{"compound": "MgAu6Zn5", "space_group": "C2/m", "system": "neutral Zn monovacancy (site 1 of 3), 24 atoms per supercell", "method": "GGA-PBEsol", "remark": "doubtful", "density of states within about 0.4 eV of the Fermi level [states/eV per atom]": 0.248}
{"compound": "MgCd5S2Se4", "space_group": "R3", "method": "AM05+U", "calculated widest gap near the Fermi level [eV]": 1.061, "calculated gap between filled and empty levels [eV]": 1.061}
{"compound": "V6IrGa", "space_group": "Pm-3", "method": "PBEsol+DMFT", "largest lasting moment of a d shell in the paramagnet [μB]": 0.227, "largest instantaneous moment of a d shell [μB]": 1.879}
{"compound": "FeAs4", "space_group": "C2/m", "system": "(110) surface, 10.5 Å film", "method": "GGA-PBEsol", "surface energy [J/m²]": 1.43}